When RbHg(NO3)Cl2 (space group P63/mmc) is calculated with r²SCAN+rVV10, the E_f is -1.01 eV per atom.